DFT results

When tetragonal LiF (space group P42/mnm, no. 136) is calculated with r²SCAN+rVV10, the min ω_opt(Γ) is 71 cm-1 and the max. Gamma-point phonon frequency (incl. LO/TO splitting) is 724 cm-1.
We ran r²SCAN+rVV10 on triclinic TlPbSCl (space group P-1, no. 2) and found that its min ω_opt(Γ) is 25 cm-1 and its max. Gamma-point phonon frequency (incl. LO/TO splitting) is 293 cm-1.
When tetragonal KBF4 (space group I41/amd, no. 141) is calculated with r²SCAN+rVV10, the min ω_opt(Γ) is 28 cm-1 and the max. Gamma-point phonon frequency (incl. LO/TO splitting) is 1176 cm-1.
When monoclinic CaGeP2S6 (space group Pc, no. 7) is calculated with r²SCAN+rVV10, the min ω_opt(Γ) is 57 cm-1, the max. Gamma-point phonon frequency (incl. LO/TO splitting) is 638 cm-1 and the average frequency of the IR-active modes is 99 cm-1.
When monoclinic ZrSnS4 (space group P2/m, no. 10) is calculated with r²SCAN+rVV10, the min ω_opt(Γ) is 45 cm-1 and the max. Gamma-point phonon frequency (incl. LO/TO splitting) is 353 cm-1.
When orthorhombic CsYZnSe3 (space group Cmcm, no. 63) is calculated with r²SCAN+rVV10, the min ω_opt(Γ) is 39 cm-1 and the max. Gamma-point phonon frequency (incl. LO/TO splitting) is 249 cm-1.
When monoclinic ZnBr3Cl (space group P21/m, no. 11) is calculated with r²SCAN+rVV10, the min ω_opt(Γ) is 24 cm-1 and the max. Gamma-point phonon frequency (incl. LO/TO splitting) is 280 cm-1.
When orthorhombic Ba3WO5Cl2 (space group Amm2, no. 38) is calculated with r²SCAN+rVV10, the min ω_opt(Γ) is 70 cm-1, the max. Gamma-point phonon frequency (incl. LO/TO splitting) is 978 cm-1 and the average frequency of the IR-active modes is 104 cm-1.
When tetragonal PbICl (space group P4/nmm, no. 129) is calculated with r²SCAN+rVV10, the min ω_opt(Γ) is 13 cm-1 and the max. Gamma-point phonon frequency (incl. LO/TO splitting) is 221 cm-1.
When Li2(NH3)CN2 (space group P1) is calculated with r²SCAN+rVV10, the min ω_opt(Γ) is 100 cm-1 and the max. Gamma-point phonon frequency (incl. LO/TO splitting) is 3569 cm-1.
When orthorhombic PbI2 (space group Pnma, no. 62) is calculated with r²SCAN+rVV10, the min ω_opt(Γ) is 12 cm-1, the max. Gamma-point phonon frequency (incl. LO/TO splitting) is 120 cm-1 and the average frequency of the IR-active modes is 42 cm-1.
We ran r²SCAN+rVV10 on monoclinic PdBrF (space group P2/c, no. 13) and found that its min ω_opt(Γ) is 61 cm-1 and its max. Gamma-point phonon frequency (incl. LO/TO splitting) is 569 cm-1.
When NaAsF6 (space group Pn-3) is calculated with r²SCAN+rVV10, the min ω_opt(Γ) is 30 cm-1 and the max. Gamma-point phonon frequency (incl. LO/TO splitting) is 747 cm-1.
We ran r²SCAN+rVV10 on Cs2KSc3Zr2S10 (space group Cm) and found that its min ω_opt(Γ) is 46 cm-1 and its max. Gamma-point phonon frequency (incl. LO/TO splitting) is 377 cm-1.
When Li3Ge2Cl7 (space group P-1) is calculated with r²SCAN+rVV10, the min ω_opt(Γ) is 51 cm-1, the max. Gamma-point phonon frequency (incl. LO/TO splitting) is 396 cm-1 and the average frequency of the IR-active modes is 64 cm-1.
When orthorhombic RbScBrCl2 (space group Cmcm, no. 63) is calculated with r²SCAN+rVV10, the min ω_opt(Γ) is -13 cm-1 and the ω_max(Γ) without LO-TO splitting is 308 cm-1.
We ran r²SCAN+rVV10 on rhombohedral K2SnSi2O7 (space group R-3, no. 148) and found that its min ω_opt(Γ) is 104 cm-1 and its max. Gamma-point phonon frequency (incl. LO/TO splitting) is 1110 cm-1.
We ran r²SCAN+rVV10 on sulvanite Cu3NbTe4 and found that its min ω_opt(Γ) is 65 cm-1 and its max. Gamma-point phonon frequency (incl. LO/TO splitting) is 265 cm-1.
When orthorhombic Ba2GeS4 (space group Pnma, no. 62) is calculated with r²SCAN+rVV10, the min ω_opt(Γ) is 26 cm-1, the max. Gamma-point phonon frequency (incl. LO/TO splitting) is 441 cm-1 and the average frequency of the IR-active modes is 70 cm-1.
We ran r²SCAN+rVV10 on orthorhombic ScOBr (space group Pmmn, no. 59) and found that its min ω_opt(Γ) is 48 cm-1, its max. Gamma-point phonon frequency (incl. LO/TO splitting) is 640 cm-1 and its minimum eigenvalue of the static dielectric tensor is 4.92.
We ran r²SCAN+rVV10 on TeCl (space group C2/m) and found that its min ω_opt(Γ) is 42 cm-1, its max. Gamma-point phonon frequency (incl. LO/TO splitting) is 325 cm-1, its combined spectral width of the hyperbolic regions is 185 cm-1 and its lowest polar transverse optical phonon frequency ω_TO is 58 cm-1.
We ran r²SCAN on cubic AcB6 (space group Pm-3m, no. 221) and found that its min ω_opt(Γ) is 206 cm-1 and its ω_max(Γ) without LO-TO splitting is 1190 cm-1.
When hexagonal Cr2Be3B (space group P63/mmc, no. 194) is calculated with GGA-PBEsol, the min ω_opt(Γ) is 255 cm-1, the ω_max(Γ) without LO-TO splitting is 933 cm-1 and the root mean square phonon frequency ω_rms is 514 cm-1.
When tetragonal Zr2Cu (space group I4/mcm, no. 140) is calculated with r²SCAN, the min ω_opt(Γ) is -30 cm-1 and the ω_max(Γ) without LO-TO splitting is 240 cm-1.
We ran r²SCAN+rVV10 on triclinic BiSb3O6 (space group P1, no. 1) and found that its min ω_opt(Γ) is 51 cm-1 and its max. Gamma-point phonon frequency (incl. LO/TO splitting) is 764 cm-1.
We ran r²SCAN+rVV10 on β-eucryptite (LiAlSiO4) (space group P6422, no. 181) and found that its min ω_opt(Γ) is -34 cm-1 and its max. Gamma-point phonon frequency (incl. LO/TO splitting) is 1139 cm-1.
When rhombohedral NaBeF3 (space group R3, no. 146) is calculated with r²SCAN+rVV10, the min ω_opt(Γ) is -49 cm-1 and the max. Gamma-point phonon frequency (incl. LO/TO splitting) is 1100 cm-1.
When monoclinic AgBi2Se3Cl (space group P21/m, no. 11) is calculated with r²SCAN+rVV10, the min ω_opt(Γ) is 24 cm-1 and the max. Gamma-point phonon frequency (incl. LO/TO splitting) is 197 cm-1.
When orthorhombic KGeI3 (space group Pna21, no. 33) is calculated with r²SCAN+rVV10, the min ω_opt(Γ) is 20 cm-1, the max. Gamma-point phonon frequency (incl. LO/TO splitting) is 174 cm-1 and the average frequency of the IR-active modes is 76 cm-1.
We ran r²SCAN+rVV10 on monoclinic KBr2Cl (space group C2/m, no. 12) and found that its min ω_opt(Γ) is 26 cm-1 and its max. Gamma-point phonon frequency (incl. LO/TO splitting) is 249 cm-1.
When CdSnSiS4 (space group I-4) is calculated with r²SCAN+rVV10, the min ω_opt(Γ) is -78 cm-1 and the max. Gamma-point phonon frequency (incl. LO/TO splitting) is 538 cm-1.
We ran r²SCAN+rVV10 on KTlO (space group C2/m) and found that its min ω_opt(Γ) is 55 cm-1, its max. Gamma-point phonon frequency (incl. LO/TO splitting) is 455 cm-1, its lowest polar transverse optical phonon frequency ω_TO is 121 cm-1 and its static birefringence is 0.89.